| Formula | Symmetry | System | Functional | Remark | Result |
|---|---|---|---|---|---|
| hafnium tantalum niobium carbide (HfTa2NbC4) | Pmm2 | tantalum-site titanium (site 2 of 2), 1 in every 8 substituted | r2SCAN meta-GGA | - | unit-cell parameter a 3.178 Å; unit-cell edge length b 4.498 Å; c 6.380 Å; doped-site bond distance d_avg, averaged over the 6 nearest neighbours 2.230 Å; atomic volume change ΔΩ/Ω_0 -0.450 % |
| intermetallic MoNi7 | P-6m2 | neutral molybdenum on the nickel site (site 3 of 3), 24-atom cell, Mo-rich growth conditions | DFT-LDA | doubtful: it includes the strain energy of another functional's geometry | energy of formation 0.0 eV |
| (101)-oriented intermetallic Nb5Ga3 surface | I4/mcm | d_slab = 11.3 Å | BEEF-vdW | - | WF 4.2 eV |
| potassium lithium rhodium oxide (K2Li2RhO4) | C2/m | oxygen-site fluorine (3-fold site), 1 in every 16 substituted | MS1 | - | calculated largest energy gap near the Fermi level 0.848 eV; calculated gap between the highest occupied and lowest unoccupied levels 0.000 eV |
| (101)-oriented intermetallic Ta3WRu2 surface | P4/mmm | d_slab = 12.0 Å | WC | - | density of states within about 0.2 eV of the Fermi energy 0.826 states/eV per atom |
| (11-20)-oriented InSbO3 surface | R3m | d_slab = 11.9 Å | HSE06 hybrid DFT | doubtful: the cells may differ in a second way, such as a distortion that only some of them made, so their differences needn't come from the stated change | conduction band minimum below the vacuum level 3.5 eV |
| intermetallic CsRbTlBi | - | film, in (010) orientation,, film thickness ~9 Å, plane indexed on the ordered lattice, K replacing the outermost Rb atoms | HSE06 hybrid DFT | - | calculated VBM–CBM gap 0.0 eV |
| intermetallic Sc2PdCuAl4 | Amm2 | - | DFT (PBEsol) | without LO-TO splitting | highest Γ-point phonon frequency 381 cm-1 |
| Mo2AlSiGe2 | Amm2 | - | HSE06 hybrid DFT | - | calculated VBM–CBM gap 0.0 eV |
| CrTiVSe4 | P1 | neutral V-on-Ti antisite, 35-atom cell, from the pure elements | r2SCAN+rVV10 | doubtful: it includes the strain energy of another functional's geometry | energy of formation 0.7 eV |
| Si4C3Sn | R3m | (11-20) surface, 8.3 Å film | DFT (PBEsol) | - | WF 4.8 eV |
| Hf2WSi3C6 | P3m1 | neutral carbon on the silicon site (site 2 of 3), simulation box of 36 atoms | r2SCAN meta-GGA | - | mean radial shift ⟨Δr⟩ of the defect's first neighbours (negative if inward) -0.246 Å; largest displacement magnitude among host-lattice atoms 0.255 Å |
| intermetallic Sc3Ir2Co | P-3m1 | scandium-site zirconium (next to 1 Co and 7 Ir), dopant: Zr, 5.56% | DFT (PBEsol) | doubtful: the average over energy may be far from the value at the Fermi level itself, and can even change the other way | spin polarization near the Fermi level 18.30 % |
| lanthanum phosphide (La3P2) | R-3m | (11-20) surface, d_slab = 6.2 Å | HSE06 hybrid DFT | - | calculated VBM–CBM gap 0.0 eV |
| Mg2Cd2S3Te | Cmmm | neutral cadmium on the magnesium site, simulation box of 32 atoms | mBEEF | - | density of states within about 0.4 eV of the Fermi energy 0.075 states/eV per atom |
| VRh3 | P63/mmc | (0001) surface, 8.5 Å film | r2SCAN meta-GGA | - | WF 5.1 eV |